Simulation summary

rhombohedral CdSnPAs (11-20) (R3m, #160), 4.2-Å-thick slab by PBE (remark: doubtful: it includes the strain energy of another functional's geometry) -> surface energy σ 0.29 J m⁻²
rhombohedral Cd<sub>2</sub>TiSnO<sub>6</sub> (R3, #146) by PBEsol -> electron band mass 0.32 m_0
MgZnSi2O6 (R3), Ga substituting for Si (site 2 of 2), 25% Ga by PBE (remark: doubtful) -> total spin magnetic moment of the cell 0.999 Bohr magnetons, maximum local spin moment 0.143 Bohr magnetons
anatase-type ZrO<sub>2</sub> (001), 10.8-Å-thick slab by MACE-MPA-0 (machine-learned potential) -> surface energy σ 1.08 J m⁻²; vs expt.: ZrO2 (amorphous): mean surface energy = 0.5 J/m² (surface in air, drop solution calorimetry)
Zr<sub>2</sub>Se<sub>3</sub>S, 2D form by PBE -> hole conductivity effective mass (directional harmonic mean) 0.188 m_0
alumotantite (AlTaO<sub>4</sub>), (010) facet, 11.3-Å-thick slab by PBEsol -> valence band maximum below the vacuum level 7.12 eV
trigonal Ce<sub>2</sub>LaO<sub>3</sub> (P-3m1, #164), neutral O vacancy (VO) (next to 6 Ce), supercell of 24 atoms by r2SCAN+D3(BJ)-ATM (remark: doubtful) -> N(E) within ~0.4 eV of E<sub>F</sub> 1.107 states/eV per atom
orthorhombic Ti<sub>4</sub>VCN<sub>4</sub> (Immm, #71) by PBEsol -> lattice parameter along the a axis 2.964 Å, b 4.183 Å, c lattice constant 14.86 Å, crystal density 5.597 g/cm3, average nearest-neighbor distance 2.088 Å, separation of the closest pair of atoms 2.084 Å